Computed values

Within r2SCAN meta-GGA, Zr5Ru4Ag (space group P4/mmm) is found to have an interband contribution to ε2 at 0.5 eV of 51, an interband contribution to ε2 at 0.75 eV of 50, an interband contribution to ε2 at 1 eV of 35, an interband contribution to ε2 at 1.25 eV of 32, an interband contribution to ε2 at 1.5 eV of 27 and an interband contribution to ε2 at 2 eV of 20.

LaNi2Sn4Sr (space group Amm2, No. 38) was studied in r2SCAN meta-GGA, where its interband contribution to ε2 at 3 eV equals 14 and its interband contribution to ε2 at 5 eV equals 8.2.

PS5Ti4 (space group C2/m, No. 12) was studied in r2SCAN meta-GGA, where its interband contribution to ε2 at 3 eV equals 8.2 and its interband contribution to ε2 at 5 eV equals 7.8.

Rh3Zn3Sb (space group R-3m) was studied in r2SCAN meta-GGA, where its interband contribution to ε2 at 3 eV equals 7.5 and its interband contribution to ε2 at 5 eV equals 6.9.

CaIr2Zn5 (space group Immm, No. 71) was studied in r2SCAN meta-GGA, where its interband contribution to ε2 at 3 eV equals 8.6 and its interband contribution to ε2 at 5 eV equals 5.0.

ZrNb4Mn5 (space group P4/mmm) was studied in r2SCAN meta-GGA, where its interband contribution to ε2 at 0.5 eV equals 54, its interband contribution to ε2 at 0.75 eV equals 42, its interband contribution to ε2 at 1 eV equals 36, its interband contribution to ε2 at 1.25 eV equals 36, its interband contribution to ε2 at 1.5 eV equals 36 and its interband contribution to ε2 at 2 eV equals 30.

Within r2SCAN meta-GGA, Al2SnY2 (space group Cmmm, No. 65) is found to have an interband contribution to ε2 at 0.5 eV of 22, an interband contribution to ε2 at 0.75 eV of 25, an interband contribution to ε2 at 1 eV of 25, an interband contribution to ε2 at 1.25 eV of 28, an interband contribution to ε2 at 1.5 eV of 30 and an interband contribution to ε2 at 2 eV of 27.

Within r2SCAN meta-GGA, CuHf3Pt12 (space group P4/mmm, No. 123) is found to have an interband contribution to ε2 at 3 eV of 20 and an interband contribution to ε2 at 5 eV of 10.

Ba2PtZn (space group Amm2, No. 38) was studied in r2SCAN meta-GGA, where its interband contribution to ε2 at 3 eV equals 6.3 and its interband contribution to ε2 at 5 eV equals 3.4.

CoTiZr (space group P4/nmm, No. 129) was studied in r2SCAN meta-GGA, where its interband contribution to ε2 at 3 eV equals 25 and its interband contribution to ε2 at 5 eV equals 9.0.

Ca2Au3Ge2 (space group C2/m) was studied in r2SCAN meta-GGA, where its interband contribution to ε2 at 0.5 eV equals 37, its interband contribution to ε2 at 0.75 eV equals 32, its interband contribution to ε2 at 1 eV equals 41, its interband contribution to ε2 at 1.25 eV equals 33, its interband contribution to ε2 at 1.5 eV equals 26 and its interband contribution to ε2 at 2 eV equals 19.

Al2BaIr (space group Cmcm, No. 63) was studied in r2SCAN meta-GGA, where its interband contribution to ε2 at 0.5 eV equals 47, its interband contribution to ε2 at 0.75 eV equals 39, its interband contribution to ε2 at 1 eV equals 38, its interband contribution to ε2 at 1.25 eV equals 26, its interband contribution to ε2 at 1.5 eV equals 14 and its interband contribution to ε2 at 2 eV equals 6.7.

Within r2SCAN meta-GGA, ScPd2Sb (space group I4/mmm) is found to have an interband contribution to ε2 at 3 eV of 11 and an interband contribution to ε2 at 5 eV of 9.7.

Hf3N6NbSc2 (space group C2/m, No. 12) was studied in r2SCAN meta-GGA, where its interband contribution to ε2 at 3 eV equals 1.6 and its interband contribution to ε2 at 5 eV equals 5.4.

Within r2SCAN+rVV10, In2IrLaTe (space group P4/mmm, No. 123) is found to have an interband contribution to ε2 at 3 eV of 16 and an interband contribution to ε2 at 5 eV of 9.1.

Within r2SCAN+rVV10, AgInSc2Te4 (space group Cmcm, No. 63) is found to have an interband contribution to ε2 at 3 eV of 15 and an interband contribution to ε2 at 5 eV of 8.1.